Calculated properties

formula & symmetry & system & theory & remark & result \\
\hline
Al₇BSb₈ & Imm2 & - & HSEsol & - & mh* (harmonic average over directions) 0.335 m_0 \\
CaTlBr3 & P21/m & - & r²SCAN+rVV10 & - & mh* (harmonic average over directions) 0.971 m_0 \\
H3CdSI3 & P1 & sheet, 4 layers & r²SCAN+D3(BJ) & - & mh* (harmonic average over directions) 1.506 m_0 \\
CaNb₂O₈Zr & I-4m2 & - & r2SCAN & - & mh* (harmonic average over directions) 1.653 m_0; Hill-averaged shear modulus GH 41.99 GPa; aggregate Young's modulus Y (VRH) 114.8 GPa; C11 247.1 GPa; C12 71.88 GPa; C13 91.55 GPa \\
MgCd2STe2 & Cm & - & r2SCAN & doubtful & mh* (harmonic average over directions) 0.343 m_0 \\
BrCa₄ClH₆ & C2/m & - & LDA & - & mh* (harmonic average over directions) 0.201 m_0 \\
GeMg₄O₈Si & P3m1 & - & r2SCAN & - & mh* (harmonic average over directions) 3.886 m_0; Hill-averaged shear modulus GH 69.88 GPa; aggregate Young's modulus Y (VRH) 175.9 GPa; excess enthalpy over a mechanical mixture of P-3m1 Mg₂SiO₄ and P-3m1 Mg₂GeO₄ 1.206 meV atom⁻¹; Poisson's ratio νH in the Hill approximation 0.259; longitudinal sound speed in the polycrystalline material 7.713 km/s \\
Al5N3As2 & C2 & - & PBEsol & - & mh* (harmonic average over directions) 1.098 m_0 \\
CdHgS₄Zn₂ & Pm & - & PBEsol+D3 & - & mh* (harmonic average over directions) 0.260 m_0 \\
HgMgS₂ & Pmc2₁ & - & PBEsol & - & mh* (harmonic average over directions) 0.466 m_0; Hill-averaged shear modulus GH 16.33 GPa; aggregate Young's modulus Y (VRH) 44.83 GPa; Poisson's ratio νH in the Hill approximation 0.372; longitudinal sound speed in the polycrystalline material 4.000 km/s \\
AlAs₂GaInSb & P1 & - & HSE06 & - & mh* (harmonic average over directions) 0.148 m_0; excess enthalpy over a mechanical mixture of Cm InAl₂As₂Sb and Cm InGa₂As₂Sb 1.495 meV atom⁻¹ \\
Mo₂S₅Se₅W₃ & Cm & - & rVV10 & - & mh* (harmonic average over directions) 0.821 m_0 \\
Cu₂La₂O₂SSe & P4mm & - & vdW-DF-cx & - & mh* (harmonic average over directions) 0.682 m_0 \\
Hf₂InPt₂Sb & I-42d & - & r²SCAN+D3(BJ) & - & mh* (harmonic average over directions) 0.398 m_0 \\
Be₂CuGaSe₄ & I-42m & - & HSE06 & - & mh* (harmonic average over directions) 0.376 m_0 \\
Ag₂BeSe₂SiTe₂ & C2 & - & PBEsol & - & mh* (harmonic average over directions) 0.255 m_0; Hill-averaged shear modulus GH 18.77 GPa; aggregate Young's modulus Y (VRH) 50.73 GPa; highest Γ-point phonon frequency of the simulation cell 471.5 1/cm; median energy of optical excitations 3.990 eV; excess enthalpy over a mechanical mixture of I-4 BeAg₂SiTe₄ and I-4 BeAg₂SiSe₄ 14.57 meV atom⁻¹ \\
Be2Zn3SSe4 & Cm & - & r2SCAN & doubtful & mh* (harmonic average over directions) 0.392 m_0 \\
CsHgNaTe₂ & I-4m2 & - & SCAN & - & mh* (harmonic average over directions) 0.257 m_0 \\
S₇SeZr₄ & R3m & - & LDA & doubtful: the gap is so narrow that the bands may be inverted & mh* (harmonic average over directions) 0.450 m_0 \\
Hf₂S₄Se₂Zr & Cm & sheet, 2-layer slab & r²SCAN+D3(BJ) & - & mh* (harmonic average over directions) 0.244 m_0 \\
Mg₄SSe₂SnTe₂ & Pm & - & SCAN & - & mh* (harmonic average over directions) 0.617 m_0 \\
MgCd3S2Te2 & Cm & - & PBEsol & doubtful & mh* (harmonic average over directions) 0.244 m_0 \\
Th2S2SeH2 & R-3m & sheet, 3 layers & r²SCAN+rVV10 & doubtful & mh* (harmonic average over directions) 0.967 m_0 \\
As₂CoP₂Rh & Pc & - & r2SCAN & - & mh* (harmonic average over directions) 0.299 m_0; median energy of optical excitations 2.961 eV; excess enthalpy over a mechanical mixture of P21/c RhAsP and P21/c CoAsP 22.60 meV atom⁻¹ \\